Simulation summary

Within DFT (r2SCAN), Ge-doped Σ3 (112)[1-10] symmetric tilt grain boundary of fcc Cu (substituting for Cu on the boundary plane, one solute atom per 0.63 nm²) (remark: this method missed its lab check) is found to have a segregation energy from a substitutional site in bulk Cu (negative if bound) of -0.09 eV.

Within r2SCAN+rVV10, the band of the antisymmetric deformation of CH3 bonded to C (4 modes per cell) at the reacting site before the step O-AlMe(OiPr)* + H2O → O-Al(OH)(OiPr)* + CH4 (earlier: AlMe2(OiPr) monomer binds at O-H and loses Me as CH4) on amorphous InGaZnO4 with 6.9 OH per nm² (1.2 nm² cell) (remark: such values missed their lab check in r2SCAN+rVV10; one small patch, and a learned potential made the glass) is found to have a harmonic wavenumber (intensity-weighted mean) of 1488 cm-1 and a harmonic wavenumber with D in place of H of 1070 cm-1.

the reaction Ir(EtCp)(chd)* + O* → Ir(EtCp)* + cyclo[CH(O)CHCH2CH2CHCH]* on Ir(211) precovered with 7.7 O per nm² (1.82 nm² cell, chd: 1,3-cyclohexadiene) was studied in optB88-vdW//rev-vdW-DF2 (remark: the same calculation in rev-vdW-DF2 missed its lab check on clean surfaces' barriers; an adsorbate's ring lies on the surface, and has nearly left its metal; the barrier may be too high, as the path starts above the reactants' lowest state; the path may rise further; only an estimate, as no saddle converged; further bonds break past the saddle), where its activation barrier from the separately adsorbed reactants equals 2.48 eV.

a CuInP2S6-type monolayer of CuGaP2Se6 in its polar form (the polar form is taken with its dipole pointing up, in an applied vertical field D/ε0, positive upward, atoms held fixed, steps are vacuum above minus below, without the applied field's own drop) was studied in r2SCAN+rVV10 (remark: not checked against measurements), where its electrostatic potential step at -2 V/nm equals -726.1 mV, its electrostatic potential step at -1 V/nm equals -182.6 mV, its electrostatic potential step at -0.4 V/nm equals 143.5 mV, its electrostatic potential step at 0 V/nm equals 360.9 mV, its electrostatic potential step at 0.4 V/nm equals 578.2 mV and its electrostatic potential step at 1 V/nm equals 904.3 mV.

Within transition-state theory on rev-vdW-DF2//r2SCAN+rVV10, the reaction Si-H* + NiCp2 → Si-Ni(C5H5)* + CpH (ligand exchange on a hydrogen-ended surface) on H-saturated Si(100)-(2×1) dimer surface, one H per dimer atom (1.18 nm² cell) (remark: not checked against measurements; a spin crossing wasn't calculated; its electronic state is in doubt; this method's largest rise lies between other states) is found to have a log10 of the rate constant of crossing the barrier in s⁻¹ (from the adsorbed state, 100 °C) of 7.2, a log10 of the rate constant of crossing the barrier in s⁻¹ (from the adsorbed state, 200 °C) of 8.3, a log10 of the rate constant of crossing the barrier in s⁻¹ (from the adsorbed state, 300 °C) of 9.0 and a log10 of the rate constant of crossing the barrier in s⁻¹ (from the adsorbed state, 400 °C) of 9.5.

Within ωB97M-V/SMD//B3LYP-D4, the fourth transition state in the aqueous cleavage of the Ge-O bond of Ge(OH)3-OSiH3 (a cluster model of SiGe's oxide) by oxalic acid (3 further explicit waters, etchant at 1 mol/L, associative path; at this point: H transfer) is found to have a Ge-O Wiberg bond order (bond to the leaving group) of 0.64, an intrinsic atomic orbital charge on the central Ge of 1.71 e and an intrinsic atomic orbital charge on the leaving O of -1.00 e.

the Ge–Ge bond-breaking reaction of NH4⁺/HF2⁻ with GeH(GeH3)2-GeH3, a cluster model for germanium, in water (3 further explicit waters, etchant at 1 mol/L, its parts already together, direct path with no adduct) was studied in ωB97M-V/C-PCM//B3LYP-D4 (remark: this method missed its lab check; the vibrations don't confirm a saddle), where its Gibbs energy of the second transition state relative to the separated reactants (H transfer, 25 °C) equals 163.1 kJ/mol.

Within hybrid DFT (HSE06), an Al_Si-B_Si pair in sinoite (disilicon dinitride oxide) (charge 0, spin 1, about C1 symmetry, nucleus: N with 1 B at 1.66 Å and 2 Si at 1.81 to 1.82 Å, 2.64 Å from the atom with the most spin) is found to have a principal ¹⁴N hyperfine value (smallest in size) of -2.51 MHz, a principal ¹⁴N hyperfine value (middle in size) of -3.22 MHz, a principal ¹⁴N hyperfine value (largest in size) of 54.2 MHz and a core-polarization part of the isotropic ¹⁴N hyperfine coupling of -19.2 MHz.

Within DFT (r2SCAN), Ti at the Cu(111)/B1-TaN(111) CSL interface (Ta termination) (one solute atom per 0.72 nm², matched at 13:9 surface cells, rotated by 13.9°, TaN strained by -2.3% and -2.3%) (remark: not checked against measurements; an idealized interface, with no sites tried inside the TaN; the partner has distorted; the conductor would break within itself first) is found to have a free-surface segregation energy from a substitutional site in bulk Cu (negative if bound) (solute on the TaN fracture surface) of -0.42 eV.

A Ba_Hf-F_i pair in monoclinic hafnium dioxide (space group No. 14) (charge 0, spin 1/2, about C1 symmetry, nucleus: Hf with 7 O at 2.05 to 2.19 Å, 2.08 Å from the atom with the most spin) was studied in hybrid DFT (HSE06) (remark: a lower, rearranged state exists), where its net spin on the atom (in its Voronoi cell) equals -0.019 electrons, its net s spin on the atom (in its PAW sphere) equals -0.001 electrons, its net p spin on the atom (in its PAW sphere) equals -0.001 electrons and its net d spin on the atom (in its PAW sphere) equals -0.019 electrons.

Within r2SCAN+rVV10, the removal of one surface atom as GaH(g) on GaAs(110) surface carrying 1.5 adsorbed hydrogen atoms per nm², with no adsorbates beforehand (1.35 nm² cell) (remark: not checked against measurements; an upper bound) is found to have a removal energy (at the easiest site found, with any ligands taken from the surface) of 3.81 eV.

A La_Zr-N_O pair in monoclinic zirconium oxide (charge +1, spin 1/2, on the O site with 3 Zr at a mean 2.09 Å, about C1 symmetry, nucleus: Zr with 7 O at 2.06 to 2.33 Å, 3.22 Å from the atom with the most spin) was studied in DD-PBE0 on HSE06 geometries, where its quadrupole coupling eQVzz/h of ⁹¹Zr equals -50.3 MHz and its net spin on the atom (in its Voronoi cell) equals 0.007 electrons.

Within G0W0@ωB97X-D3(BJ)//ωB97X-D3(BJ), gaseous GeF(dmamp) (name: (1-dimethylamino-2-methyl-2-propoxo)fluorogermanium) is found to have a binding energy of occupied level 1 (counted from the highest, with levels of like energy grouped) of 8.9 eV, a binding energy of occupied level 2 (counted from the highest, with levels of like energy grouped) of 9.7 eV, a binding energy of occupied level 3 (counted from the highest, with levels of like energy grouped) of 10.5 eV, a binding energy of occupied level 4 (counted from the highest, with levels of like energy grouped) of 11.4 eV, a binding energy of occupied level 5 (counted from the highest, with levels of like energy grouped) of 12.4 eV and a binding energy of occupied level 6 (counted from the highest, with levels of like energy grouped) of 12.6 eV.

Within HISS, N_i in ordered Hf0.5Zr0.5O2 (space group No. 7) (net spin 1 μB at charge -2 and 0 μB at charge -3) (remark: one charge is never the lowest (negative U); the same atoms are lower as another defect; the host also self-traps holes; from an extrapolated curve; such barriers missed their lab check, and real ones can be far lower) is found to have a classical capture barrier from the configuration-coordinate curves (hole capture at charge -3) of 0.76 eV.

The band of the antisymmetric Ti-N stretch of NH bonded to three Ti (mixed with the Ti-N stretch of NH bonded to three Ti; 19 modes per cell) on TiN(111) terminated by a full monolayer of NH on the next-layer N sites (0.9 nm² cell) was studied in r2SCAN+rVV10 (remark: an idealized termination), where its mean length of the stretching bonds equals 2.030 Å and its Cartesian force constant between the bond's two atoms (along the bond) equals 4.2 eV/Å².

Within B3LYP-D4/C-PCM, the third transition state in the aqueous cleavage of the Si-O bond of Si(OH)3-OAs(OH)2 (a cluster model of arsenic-doped oxide) by two HF (3 further explicit waters, etchant at 1 mol/L, its parts already together, associative path; at this point: Si-O breaks) is found to have a Si-O distance (bond to the leaving group) of 2.148 Å and a magnitude of the imaginary frequency of 101 cm-1.